According to r²SCAN, a substitutional Y impurity at the Bi site (YBi) in α-BFO (1/8 substitution) has an energy of substitution of -6.26 eV. According to rev-vdW-DF2, a substitutional Nb impurity at the Te site (NbTe) in O$_5$PdTe$_2$ in C2/c (1/8 substitution) (remark: doubtful: it includes the strain energy of another functional's geometry) has an energy of substitution of -4.56 eV. According to SCAN+rVV10, a substitutional Ca impurity at the Sc site (CaSc) (site 1 of 2) in scandium gallium aluminum nitride Sc$_2$GaAl$_3$N$_6$ in P4mm (1/8 substitution) (remark: doubtful: it includes the strain energy of another functional's geometry) has an energy of substitution of 4.47 eV. According to r²SCAN, a substitutional Pb impurity at the Ga site (PbGa) (next to 1 As, 2 P and 1 Sb) in AsGa$_3$PSb in Pmn2$_1$ (1/12 substitution) (remark: doubtful) has an energy of substitution of 1.64 eV. According to r²SCAN, a substitutional Nb impurity at the Ta site (NbTa) in Ti$_3$TaRu$_2$ intermetallic in P4/mmm (1/4 substitution) has an energy of substitution of -0.01 eV. At the MS0 level, a substitutional Sb impurity at the S site (SbS) in indium(III) sulfide in R-3c (1/24 substitution) (remark: doubtful: it includes the strain energy of another functional's geometry) shows an energy of substitution of 2.72 eV. At the MACE-MPA-0 (machine-learned potential) level, a substitutional Cl impurity at the S site (ClS) in barium gold tin sulfide BaAu$_2$SnS$_4$ in I222 (1/16 substitution) shows an energy of substitution of -0.27 eV. According to r²SCAN, a substitutional Ge impurity at the Sn site (GeSn) (site 4 of 4) in Ag$_9$Cu$_3$Sn$_4$ intermetallic in Pm (1/8 substitution) has an energy of substitution of 0.43 eV. According to GGA-PBEsol, As substituting for Sb (site 3 of 7) in In2Ga2Al3Sb7 in P1 (1 in 14) has an energy of substitution of -0.25 eV. At the r²SCAN level, a substitutional Nb impurity at the Pb site (NbPb) in lead(IV) oxide in Pnma (1/8 substitution) shows an energy of substitution of -7.16 eV. According to revTPSS, a substitutional Hg impurity at the Al site (HgAl) in Al$_2$CS in P-4m2 (1/16 substitution) (remark: doubtful: it includes the strain energy of another functional's geometry) has an energy of substitution of 3.62 eV. According to r²SCAN, Pt substituting for Rh (site 1 of 3) in Sr2Rh4CuSb3 in C222 (1 in 12) has an energy of substitution of 0.12 eV. According to HSE, a substitutional Ca impurity at the Ir site (CaIr) in rutile-type iridium dioxide (1/8 substitution) has an energy of substitution of -2.31 eV. According to PET-OMAD-S (machine-learned potential), Bi substituting for Ta in TaPd in P4/nmm (1 in 16) has an energy of substitution of 1.49 eV. At the MACE-MPA-0 (machine-learned potential) level, K substituting for Ba in Ba2Pd3Ga4Sn in C222 (1 in 6) shows an energy of substitution of 1.31 eV. At the GGA-PBEsol level, Cl substituting for S (site 4 of 7) in SnGa4S7 in Pc (1 in 14) shows an energy of substitution of 1.23 eV.